Calculated properties

[DD-RSH-CAM] ordered Mg0.125Zn0.875Se (F-43m), As_Zn, alloy with ordered site occupancy, 4b crystallographic site with 4 adjacent selenium atoms, 2.47 Å away on average: nearest-neighbour As–Se distance, charge state +3 = 2.37 angstrom, Δr(As) from the lattice site, q = +3 = 0.01 angstrom, nearest-neighbour As–Se distance, charge state +2 = 2.47 angstrom, Δr(As) from the lattice site, q = +2 = 0.01 angstrom, nearest-neighbour As–Se distance, charge state +1 = 2.52 angstrom, Δr(As) from the lattice site, q = +1 = 0.07 angstrom